Simulation summary

| Crystal | Symmetry | System | Method | Remark | Result |
|---|---|---|---|---|---|
| elementary step AlH2(N(CH3)3)* → AlH(N(CH3)3)* + H* over the Al-terminated NiAl(100) slab | - | - | optB88-vdW//rev-vdW-DF2 | this method puts whole depositions too far uphill | reaction energy (each species adsorbed separately) -0.20 eV |
| O vacancy close to the Si(001)/Al2O3 interface | - | 2.8 Å into the amorphous Al2O3 from interface 1, the upper (001) face of Si against Al2O3, total charge 0, reaction: the O vacancy + H2 → 2 H on its cations | HSE06 | one path at one site in one model; not checked against measurements | forward barrier 0.78 eV; reverse barrier 1.87 eV; reaction energy (final less initial state) -1.10 eV |
| AbbA/CaB-stacked PtSSe over GaS (Se, Pt and S planes from the bottom up) | - | site letters run upward, cations lowercase and anions uppercase, layers constrained to equal in-plane lattice constants | rev-vdW-DF2 | not checked against measurements | calculated band gap 1.50 eV |
| 4H-carborundum | - | Ga_Si–Cl_C center, 4H polytype, charge +1, spin 1/2, on the hexagonal site of C and the hexagonal site of Si, about Cs symmetry, nucleus: Cl with 3 Si at 2.22 to 2.47 Å and 1 Ga at 2.36 Å, part of the defect, 2.47 Å from the atom with the most spin | DD-PBE0 on HSE06 geometries | the isotropic part lacks core polarization | isotropic ³⁵Cl hyperfine coupling a 68.4 MHz; axial ³⁵Cl hyperfine coupling b (A∥ = a + 2b) 1.83 MHz |
| POF3 adsorbed on Pt(111) | - | - | optB88-vdW//rev-vdW-DF2 | the same calculation in rev-vdW-DF2 missed its lab check | adsorption energy (negative if bound) -0.38 eV; formation energy (against H2O(g), PH3(g), HF(g) and H2(g)) -2.30 eV |
| orthorhombic molybdenum hemicarbide (Mo2C) | Pbcn | point defect Pt_C | r2SCAN | - | Bader charge of Pt -1.28 e; magnetic moment of Pt 0 μB; relaxation volume 15.7 Å³; shortest Pt-Mo distance 2.34 Å |
| regular (non-defect) N atom near the Si4O5N2-on-Si(001) interface | - | 0.1 Å into the amorphous Si4O5N2 from interface 2, total charge +1, reaction: H in a bond of the channel → H on the interface's N | HSE06 + transition-state theory with a kT/h prefactor | one path at one site in one model; the reactants have a lower arrangement; not checked against measurements | log10 of the zero-point-corrected forward rate per second (at 125 °C) -3.6; log10 of the zero-point-corrected forward rate per second (at 400 °C) 3.4 |
| cubic magnesium monoxide (MgO) | Fm-3m | point defect H_i, M_tot = 0 μ_B at q = +1, M_tot = 1 μ_B at q = 0 | r2SCAN | one charge is never the lowest (negative U); such values missed their lab check | relaxation energy (charge +1, from the geometry of charge 0) 3.55 eV |